## clean (100)-oriented TiN surface, bis(ethylcyclopentadienyl)ruthenium adsorbed on a full inhibitor layer of HCOOH (bound by HCOOH → CHO2* + ½ H2; 5.6 per nm²), less one molecule per cell,, 1.78 nm² periodic slab model
transition-state theory on r2SCAN+rVV10 results
remark: not checked against measurements; with estimated vibrations
Arrhenius activation energy of molecular desorption at 250 °C: 0.86 eV
log10(A_des / s⁻¹) for molecular desorption at 250 °C: 18.2
log10[k_des,mol (s⁻¹)] at 150 °C: 8.0
log10[k_des,mol (s⁻¹)] at 250 °C: 9.9
log10[k_des,mol (s⁻¹)] at 350 °C: 11.3

## SiF3I(a) → SiF2I(a) + F(a) on the Si-terminated (112) face of the tetragonal polymorph of MoSi2
rev-vdW-DF2 results
remark: this method missed its lab check; only an estimate, as no saddle converged
forward activation barrier from the adsorbed reactant: 0.71 eV
apparent activation barrier, referenced to the gas-phase reactant: 0.33 eV